Calculated properties

isolated Mg⁰–Ru⁰ atom pair, lowest-energy state found, separate α and β spatial orbitals | scalar-relativistic r²SCAN | total spin squared ⟨S²⟩ at an interatomic distance of 1.8 Å: 2.06 | total spin squared ⟨S²⟩ at an interatomic distance of 2 Å: 2.06 | total spin squared ⟨S²⟩ at an interatomic distance of 2.2 Å: 2.06 | total spin squared ⟨S²⟩ at an interatomic distance of 2.4 Å: 6.08